- SiH3 adsorbed on Ru/Si-terminated CsCl-type RuSi(110) precovered with 6.2 CO per nm², simulation cell of 0.97 nm² in the surface plane: rev-vdW-DF2 Bader charge on the adsorbate (net) 0.12 e, adsorption-induced work function shift Δφ -0.12 eV, wavenumber of the stiffest harmonic adsorbate mode 2112 cm^-1
- monoclinic ZrO2 (P21/c), Cl on O's site next to Si on Zr's site, charge +1, on the O site with 3 Zr at 2.05 to 2.16 Å, atom: Cl with 1 Si at 2.32 Å, 2 Zr at 2.52 to 2.54 Å and 7 O at 2.71 to 2.96 Å, part of the defect: r2SCAN Cl Bader charge q (ground state) -0.72 e
- clean TiN(100) slab, C atom (in CH3; bonded to 3 H, and to Ti of the surface; one of 2 alike) of the adsorbed product of the step AlMe2* → AlMe* + Me* (earlier: AlMe3 monomer dissociates at its bond to Me), coverage 0.86 × 10¹⁴ cm⁻²: RPBE ΔSCF on r2SCAN+rVV10 geometries (remark: its lab check passed, but had no case like this; the program warned about the relaxation's electronic state; the product may have lower forms) C 1s core-level binding energy (CLBE, Fermi-level reference, aligned to one measured peak) 282.87 eV
- clean AlAs(110), reaction Te(C2H5)2(g) → TeC2H5* + C2H5* (dissociative adsorption; TeC2H5 goes to the As atom and C2H5 to the Al atom) at two bonded surface atoms (bare Al and bare As), 1.36 nm² cell: HSE06-D3(BJ)//r2SCAN+rVV10 (remark: not checked against measurements) binding energy of the reactant to the surface (negative if bound) -1.80 eV, reaction energy relative to the separated reactants -1.91 eV
- aqueous reaction with reactants CH₃C(O)OOH and SiH₂(NH₂)(SiH₃) and products CH₃COOH and SiH₂(NH₂)(OSiH₃), non-ionized species at 1 mol·L⁻¹ in pure water, solvent not modeled explicitly: ωB97M-V/C-PCM//B3LYP-D4 (remark: checked against only a few measurements) reaction free energy at 25 °C -538.1 kJ/mol
- 4H-SiC (P63mc), B on Si's site next to Cl on C's site, in its lowest form at each charge: HSE06 (remark: not checked against measurements) lowest diagonal component of the elastic dipole tensor in its principal axes, for charge state +2 and a Fermi level at the valence band edge (positive if it swells the crystal) -3.3 eV, intermediate principal double-force moment of the defect (elastic dipole, positive = expansive), charge +2, Fermi level at the top of the valence band 5.5 eV, most positive principal value of the elastic dipole tensor for charge state +2, Fermi level pinned at the VBM (positive for an expansive defect) 12.7 eV
- antimony telluride (R-3m, no. 166), tetradymite structure, (0001)[2-1-10] shear, other stresses relaxed: r2SCAN+rVV10 gap between the layers (at 5.2% shear strain) 3.089 Å, gap between the layers (at 5.7% shear strain) 3.095 Å, gap between the layers (at 6.1% shear strain) 3.114 Å, gap between the layers (at 7% shear strain) 3.167 Å
- interstitial H near the interface of HfO2 on Si(001), 0.5 Å into the Si from interface 2, the lower (001) face of Si against HfO2, bonded to 1 O at charge +1, bonded to 2 Hf at charge -1: HSE06 (remark: one site in one model; its depth differs with its charge; this method missed its lab check; includes rebonding) mass-weighted atomic displacement on charge capture or emission, ΔQ (+1/-1) 24.8 amu^½ Å
- In-Ga-Zn oxide (amorphous, 1:1:2 metal atomic ratio), O atom (bonded to 1 In and 2 Zn; 2.82 Å from the defect) at an O vacancy with one H 3.1 Å away (charge -1; as H on metal; the missing O was bonded to 1 In, 1 Ga and 2 Zn; the metals nearest to the vacant site are In at 1.7 Å, In at 2.1 Å, Zn at 2.2 Å, Ga at 2.7 Å and Zn at 3.2 Å): r2SCAN (remark: not checked against measurements; a learned potential made the glass; metals trap two of the electrons, and in HSE06 such forms are almost never as stable as charge +1; includes a lasting rearrangement of the glass; without the cell's charged background, about 0.2 eV higher per unit of positive charge; with the core hole its sign may differ) initial-state O 1s core-level shift (CLS) from the mean O binding energy in the defect-free film -0.01 eV, initial-state O 1s core-level shift (CLS) from the same atom's binding energy in the pristine structure 0.11 eV
- vanadium nitride (P-6m2, no. 187), vacancy-assisted Zn migration, N-site species + V_N pair, chemical-potential range cut off by elemental precipitation or spontaneous vacancies, stability against other compounds not imposed: optB86b-vdW on r2SCAN geometries (remark: the same calculation in r2SCAN missed its lab check; an upper bound; a structure wasn't relaxed in its final electronic state; diffusion in real samples may be far faster) activation energy for diffusion including vacancy formation in the vanadium-rich limit 3.51 eV, activation energy for diffusion including vacancy formation in the nitrogen-rich limit 6.25 eV
- O-enriched TiN(001)/monoclinic ZrO₂(010)/TiN(001) heterostructure (O excess of 5.5 nm⁻²), N atom (bonded to 4 Ti at 1.91 to 2.35 Å and 1 La at 2.35 Å; bonded to the added La; 0.3 Å into the electrode from the electrode's outer plane) at La on Ti's site (0.6 Å outside the electrode's outer plane) in a stack: LAK ΔSCF on r2SCAN geometries (remark: atoms' shifts narrowly missed their lab check; one small model of the interface) N 1s XPS peak position in binding energy (EF = 0, calibrated to one measured peak) 395.75 eV, N 1s core-level shift relative to the mean binding energy inside the defect-free electrode -1.37 eV
- copper substituting for aluminum at the coincidence interface of NiAl(110) with N-terminated wurtzite-type AlN(000-1), 0.93 nm² of interface per solute atom, surface cell ratio 8:11, relative rotation 12.4°, residual AlN strain 3.7% / -2.7%: r2SCAN (remark: not checked against measurements; an idealized interface, with no sites tried inside the AlN; the conductor would break within itself first) surface segregation energy of a substitutional solute from bulk NiAl onto the NiAl fracture surface (< 0 when bound) -0.40 eV
- IrSi (Pnma), Zn migration by the vacancy mechanism, on Si's site, paired with a vacancy of Si, axes b < a < c: RPBE on r2SCAN geometries (remark: not checked against measurements; activation energies built on it missed their lab check) activation energy for migration in the [010] direction 0.94 eV, Em (3D), upper bound 1.66 eV, maximum saddle-point energy of the dopant-moving jumps, with the lowest dopant–vacancy pair as zero 0.48 eV
- amorphous Al2O3 on amorphous In3GaZn2O8, O atom (bonded to 1 Al at 1.77 Å and 2 In at 2.07 to 2.15 Å; 2.5 Å from the defect's centre; 2.0 Å into the amorphous In3GaZn2O8 from the interface) at an O vacancy with added S (charge +4; 1.3 Å into the amorphous In3GaZn2O8 from the interface) in a stack: r2SCAN ΔSCF on HSE06 geometries (remark: atoms' shifts narrowly missed their lab check; one small model of the interface; includes a wider rearrangement of the stack; atoms move off their sites; the passivant doesn't stay bonded at the defect) core-level shift (CLS) of O 1s from its mean binding energy inside the pristine (defect-free) amorphous In₃GaZn₂O₈ 1.19 eV
- SiH₄* + F* → SiH₃* + HF* at the Si-terminated (10-12) facet of TaSi₂ with 15.7 F per nm² already preadsorbed, simulation cell of 1.53 nm² in the surface plane: harmonic transition-state theory on rev-vdW-DF2 (remark: this method missed its lab check on clean surfaces' barriers; the surface itself rearranges; the layer rearranges into a lower form than its reference; the layer has a lower arrangement that the search missed; the search may have missed a lower arrangement of the layer; may include a further rebuilding of the surface; a lower path, on which other bonds change too, may exist) log10 of the backward rate constant in site⁻¹ s⁻¹ at 300 °C and unit coverages -0.8
- monoclinic HfO₂(-111) fluorinated to 18.3 F atoms/nm², surface F atom (bonded to Hf, and to Al of the adsorbate; 0.1 Å above the adsorbate-free surface's top heavy atom) beside intact adsorbed AlMe3, coverage 0.76 × 10¹⁴ cm⁻²: HSE06 ΔSCF on r2SCAN+rVV10 geometries (remark: its lab check passed, but had no case like this; the surface is metastable, as it has a lower form; partly dissociated, with a bond stretched by over 18%; at best metastable, as a reacted form is lower; a bond of the surface opens) EB(F 1s) (adsorbate-free surface E_vac = 0, calibrated to one experimental line) 693.10 eV